Simulation summary

MoO2(acac)2 adsorbed on Mo(321) precovered with 5.4 CH3 per nm², 1.67 nm² cell, acac: acetylacetonate
functional: optB88-vdW//rev-vdW-DF2
remark: the same calculation in rev-vdW-DF2 missed its lab check on clean surfaces; the layer rearranges into a higher form than its reference, and a lower one may exist; an adsorbed state may be short-lived; the search may have missed a lower arrangement of the layer; it binds differently on the clean surface
E_ads − E_ads(clean surface), positive if weaker: 2.14 eV

HfZrO₄ (HZO) (Pc, no. 7), W substitutional on Hf adjacent to interstitial O, polar orthorhombic phase, Hf and Zr in alternate (001) planes, charge -1, spin 1/2, about C1 symmetry, nucleus: O with 1 W at 1.97 Å, 1 Hf at 2.07 Å and 1 Zr at 2.28 Å, 1.97 Å from the atom with the most spin
functional: PBEsol on HSE06 geometries
a_iso(¹⁷O): 3.25 MHz
anisotropic part b of the ¹⁷O hyperfine interaction (A∥ = a_iso + 2b): -5.24 MHz
¹⁷O quadrupole coupling constant: -2.15 MHz
net spin within the atom's Voronoi cell: 0.044 electrons

ferroelectric Pca2_1 Hf₀.₅Zr₀.₅O₂(111) film sandwiched between Ru(0001) electrodes under short-circuit conditions, 6 cation planes thick, ordered alloy, hcp Ru strained to fit the film, abrupt single-domain model, polarization counted from cubic fluorite, with Ta in place of the metal of the electrode's first plane at its top interface, polarized toward the top interface, at the interface that the polarization points away from
functional: r2SCAN+rVV10
remark: not checked against measurements; the film became distorted at an interface
surface density of contacts between the film's O and the electrode's Ru: 11.0 per nm²
minimum O(film)–Ru(electrode) interatomic distance d_min: 1.99 Å
average O(film)–Ru(electrode) contact distance: 2.19 Å
surface density of contacts between the film's Zr and the electrode's Ru: 17.7 per nm²
minimum Zr(film)–Ru(electrode) interatomic distance d_min: 2.92 Å
average Zr(film)–Ru(electrode) contact distance: 3.40 Å

initially bare Ge(100), with buckled dimers (p(2×2)), then modified (added HF: 6.3 per nm²), recoil ejection of GeF2 from the surface, kick along the outward normal to the group GeF2 as a whole, which has 2 Ge-Ge bonds to the surface and whose Ge lies 3.38 Å below the highest atom, 1.28 nm² cell at 0 K
functional: DFT (r2SCAN)
⟨d(Ge-Ge)⟩ to the surface before the kick: 2.42 Å
⟨d(Ge-F)⟩ within the group before the kick: 1.77 Å
net Bader (AIM) charge on the group in the pre-recoil state: -0.27 e

fragmentation of adsorbed CH₂NH₂ into CH₂ and NH₂ adspecies on Al-terminated NiAl(100)
functional: RPBE//rev-vdW-DF2
remark: not checked against measurements
energy of reaction with all species adsorbed separately: -1.19 eV

amorphous In-Ga mixed oxide with a molar In-to-Ga ratio of 1:1, In atom (neighbours O at 2.07, 2.15, 2.18, 2.20, 2.27 and 2.28 Å; nearest metal Ga at 3.20 Å; 6.24 Å from the defect) at an O vacancy holding one H (charge 0; as H on metal; the missing O was bonded to 3 In and 1 Ga; nearest metals Ga at 2.1 Å, In at 2.5 Å, In at 2.7 Å, In at 3.2 Å and In at 3.2 Å)
functional: HSE06 on r2SCAN geometries
remark: a learned potential made the glass; this form is never the stable one in HSE06
s-orbital spin population in the atom's PAW sphere: 0.003 electrons
atomic p spin population (PAW sphere): 0.001 electrons
atomic d spin population ρ_d within the PAW radius: 0.000 electrons

CoSi (cobalt monosilicide) (P2₁3, no. 198), I in an interstitial position, I_Si plus the kicked-out Si atom, p_HI = p_H₂ = 1 bar, competing compounds not considered
functional: DFT (r2SCAN)
remark: not checked against measurements; the small cell strains the interstitial, raising its energy
log10 of the equilibrium concentration of dissolved I in atoms per host atom at 100 °C: -173.0
log10 of the equilibrium concentration of dissolved I in atoms per host atom at 400 °C: -98.3
log10 of the equilibrium concentration of dissolved I in atoms per host atom at 800 °C: -63.6

clean AlN(000-1)-2×2 with Al adatoms, reaction B(C2H5)3(g) → B(C2H5)2* + C2H5* (dissociative adsorption; B(C2H5)2 goes to the N rest atom and C2H5 to the Al adatom) at an adatom and the nearest rest atom (bare Al and bare N), 1.00 nm² cell
functional: HSE06-D3(BJ)//r2SCAN+rVV10
remark: not checked against measurements
binding energy before reaction (negative if bound): -1.98 eV
energy change on going from the separated reactants to the product: -3.54 eV